First-principles data

Within HSE06, an Au substitutional (Au_Si) in silicon-I (most stable configuration of each charge state) (remark: the spin is unsure) is found to have a lowest eigenvalue of the elastic dipole tensor in charge state +1, with the Fermi level at the VBM (positive for lattice expansion) of -3.3 eV, an intermediate principal component of the defect elastic dipole in charge state +1, Fermi energy at the valence-band maximum, positive for a defect that expands the host of -3.3 eV and a P_1 in the +1 charge state for E_F = E_v (elastic dipole principal values ordered P_1 ≥ P_2 ≥ P_3, positive for dilatation of the crystal) of 11.2 eV. Within HSE06, the vacancy–Ge complex (Vac_Si–Ge_Si) in 4H-silicon carbide (ground-state configuration along the migration path) (remark: a rival form or path lies close; the pair may not be bound; not checked against measurements) is found to have a relaxation volume for q = -2, E_F at the VBM of 6.6 Å³ and a charge-state -2 relaxation volume, Fermi level pinned to the conduction band edge of 5.8 Å³.